* slab model of the orthorhombic Pca21 ZrO₂ (001) surface (free-standing, 6 cation layers), c is the polar axis, 2 O per 27 Å² exchanged for F on each surface (2 F per O), faces assigned from the as-cleaved polarization: r2SCAN+rVV10 (remark: not checked against measurements; the film left that phase as it relaxed, and what it became depends on the search) layer-averaged cation Bader charge (cation layer 1, numbered from the positive face of the polarisation) 2.78 e, layer-averaged cation Bader charge (cation layer 2, numbered from the positive face of the polarisation) 2.68 e, layer-averaged cation Bader charge (cation layer 3, numbered from the positive face of the polarisation) 2.67 e, layer-averaged cation Bader charge (cation layer 4, numbered from the positive face of the polarisation) 2.67 e, layer-averaged cation Bader charge (cation layer 5, numbered from the positive face of the polarisation) 2.68 e, layer-averaged cation Bader charge (cation layer 6, numbered from the positive face of the polarisation) 2.78 e
* isolated slab with 8 metal-atom layers built from bulk non-polar Pbcn Hf₀.₅Zr₀.₅O₂ in the (101) orientation, clean slab, Hf and Zr on alternating planes, indexed to a 4.9 × 5.7 × 5.2 Å bulk cell: r2SCAN+rVV10 (remark: not checked against measurements; it may have no barrier to the lower form; only metastable) ⟨q_Bader⟩ of cations in cation layer 1 (numbered from the higher-E_vac side) 2.61 e, ⟨q_Bader⟩ of cations in cation layer 2 (numbered from the higher-E_vac side) 2.65 e, ⟨q_Bader⟩ of cations in cation layer 3 (numbered from the higher-E_vac side) 2.66 e, ⟨q_Bader⟩ of cations in cation layer 4 (numbered from the higher-E_vac side) 2.67 e, ⟨q_Bader⟩ of cations in cation layer 5 (numbered from the higher-E_vac side) 2.67 e, ⟨q_Bader⟩ of cations in cation layer 6 (numbered from the higher-E_vac side) 2.66 e
* a free-standing (110) film of 5 cation layers cut from polar orthorhombic (Pmn21) HfO2, indexed on a 3.4 × 5.1 × 3.8 Å cell, at +3% biaxial strain, bare: r2SCAN+rVV10 (remark: not checked against measurements) average net cation charge from Bader analysis in cation layer 1 from the surface, mean of both surfaces 2.61 e, average net cation charge from Bader analysis in cation layer 2 from the surface, mean of both surfaces 2.66 e, average net cation charge from Bader analysis in cation layer 3 from the surface, mean of both surfaces 2.66 e